Simulation summary

Within r2SCAN+rVV10, the (010) surface plane of Ag2SiSe3 (P21/c) (t_film = 3.4 Å) (remark: doubtful: it includes the strain energy of another functional's geometry) is found to have a surface energy of 0.4 J/m².
The (10-11) surface plane of Ru4Ir (R-3m) (t_film = 4.6 Å) was studied in BEEF-vdW (remark: doubtful: it includes the strain energy of another functional's geometry), where its surface energy equals 3.0 J/m².
The point defect Te(i)⁰ in RhTe6Cl3 (R-3c) (40-atom cell, chemical potentials of the pure elements) was studied in r2SCAN+rVV10, where its formation energy equals 1.1 eV.
Within r2SCAN meta-GGA, the point defect H(i)⁰ in TaNb2Mo5 (I4/mmm) (supercell of 32 atoms) is found to have a density of states within about 0.4 eV of the Fermi level of 0.514 states/eV per atom.
Within r2SCAN+rVV10, the (100) surface plane of Co6Pd (I4/mmm) (t_film = 3.8 Å) is found to have a density of states within about 0.2 eV of the Fermi level of 0.939 states/eV per atom, a spin polarisation near the Fermi level of -68.25 % and a largest spin moment on one atom of 2.159 μB.
Within r2SCAN meta-GGA, the point defect Au(Nb) (site 1 of 2) in BiNbO4 (P-1) (sublattice concentration 1/4) is found to have a substitution energy of 11.4 eV.
Within DFT (PBEsol), the (001) surface plane of rock-salt ThC (t_film = 10.6 Å) is found to have a work function of 2.9 eV.
Within LDA+U, the point defect Cr(Sn) in cubic BaSnO3 (Pm-3m) (sublattice concentration 1/8) is found to have a net spin moment of the cell of 2 μB and a largest spin moment on one atom of 2.388 μB.
The point defect Se(Te) (next to 3 Ag and 3 Sb) in Ag4GeSb3Te8 (R-3m) (sublattice concentration 1/16) was studied in PET-OMat-S (machine-learned potential), where its substitution energy equals -0.2 eV.
Within HSE06 hybrid DFT, the point defect N(O) (next to 2 Hf and 1 Nb) in HfNbO4 (P-421m) (sublattice concentration 1/16) (remark: doubtful: the cell isn't fully relaxed) is found to have a density of states within about 0.4 eV of the Fermi level of 0.265 states/eV per atom.
The (100) surface plane of LaSc2Rh9 (C2/m) (t_film = 4.2 Å) was studied in r2SCAN meta-GGA (remark: doubtful: it includes the strain energy of another functional's geometry), where its surface energy equals 2.0 J/m².
LaCu6In6 (C2/m) was studied in HSE06 hybrid DFT, where its density of states within about 0.4 eV of the Fermi level equals 0.222 states/eV per atom.
The (100) surface plane of LiBaGaP2 (C2/m) (t_film = 10.8 Å) was studied in DFT (PBEsol), where its electron affinity equals 2.9 eV.
Ti2CrAg (P4/mmm) was studied in DFT-LDA, where its density of states within about 0.4 eV of the Fermi level equals 0.905 states/eV per atom.
Within HSE06 hybrid DFT, the point defect Hf(Cu)⁰ in HfTiNi2Cu2Ga2 (P-4m2) (supercell of 32 atoms) is found to have a density of states within about 0.4 eV of the Fermi level of 0.304 states/eV per atom.
Within PET-MAD-S 1.6 (machine-learned potential), Ag2AlF5 (Immm) is found to have a lowest optical phonon at the zone centre (negative if imaginary) of 80.14 cm⁻¹.
The (100) surface of In3Al2Sb5 (I-4m2) (9.0 Å film) was studied in r2SCAN+D3(BJ), where its surface energy equals 0.6 J/m².
MoPd2Au2 (P-3m1) was studied in EAM (force field), where its bulk modulus equals 153 GPa.
The point defect Vac(Te)⁰ (next to 3 Ta) in HfTaS2Te2 (P3m1) (supercell of 24 atoms) was studied in HSE06+D3(BJ), where its density of states within about 0.4 eV of the Fermi level equals 0.222 states/eV per atom.
Within DFT (PBEsol), the (101) surface plane of Hf5PtZn4 (P4/mmm) (t_film = 9.7 Å) is found to have a surface energy of 2.1 J/m².
Pb substituting for Sn in Fe3SnC (Pm-3m) (1 in 8) was studied in r2SCAN meta-GGA (remark: doubtful: the cells may be in different spin or electronic states, so their differences needn't come from the stated change), where its mean distance from the doped site to its 12 nearest neighbours equals 2.812 Å.
The (100) surface plane of Na3BrI2 (Immm) (t_film = 11.0 Å) was studied in HSEsol, where its calculated smallest direct gap equals 4.193 eV.
Si substituting for Ge in BaAl2Ge2 (I4/mmm) (1 in 10) was studied in DFT (PBEsol), where its density of states within about 0.4 eV of the Fermi level equals 0.248 states/eV per atom.
Within DFT (PBEsol), the point defect Fe(Cu) in low-temperature orthorhombic La2CuO4 (sublattice concentration 1/4) is found to have a density of states within about 0.4 eV of the Fermi level of 0.193 states/eV per atom, a spin polarisation near the Fermi level of -34.25 %, a net spin moment of the cell of 3.805 μB and a largest spin moment on one atom of 2.947 μB.
Within r2SCAN meta-GGA, the (010) surface of Si (C2/m) (7.7 Å film, hydrogen-capped) is found to have an electron affinity of 3.1 eV.
The (11-20) surface of Co3Ni (R-3m) (4.9 Å film) was studied in DFT (PBEsol), where its density of states within about 0.2 eV of the Fermi level equals 1.169 states/eV per atom, its spin polarisation near the Fermi level equals -72.07 % and its largest spin moment on one atom equals 1.888 μB.
The point defect Vac(As)⁰ (site 5 of 6) in ordered Ga0.5Al0.5As (P3m1) (supercell of 48 atoms) was studied in r2SCAN meta-GGA (remark: doubtful: the moment doesn't fit the electron count, so bands are partly filled on this k-mesh), where its net spin moment of the cell equals 0.778 μB and its largest spin moment on one atom equals 0.066 μB.
Within GAM, Y5Au4Al (P4/mmm) is found to have a density of states within about 0.2 eV of the Fermi level of 0.776 states/eV per atom.
Within DFT (PBEsol), the point defect Zn(Ta) in wolframite InTaO4 (sublattice concentration 1/4) is found to have a calculated widest gap near the Fermi level of 3.255 eV and a calculated gap between filled and empty levels of 0.000 eV.
Pb substituting for B in BN (F-43m) (1 in 27) was studied in r2SCAN meta-GGA, where its lattice constant a equals 3.693 Å, its mean distance from the doped site to its 4 nearest neighbours equals 1.996 Å and its change in volume per atom equals 6.740 %.
The point defect P(O) (site 4 of 8) in ordered Hf0.75Ti0.25O2 (Pm) (sublattice concentration 1/32) was studied in HISS (remark: doubtful: the cell isn't fully relaxed), where its calculated widest gap near the Fermi level equals 1.267 eV, its calculated gap between filled and empty levels equals 1.267 eV, its net spin moment of the cell equals 1 μB and its largest spin moment on one atom equals 0.370 μB.
C substituting for N in ScZrN (P3m1) (1 in 9) was studied in SevenNet-0 (machine-learned potential), where its substitution energy equals 2.0 eV.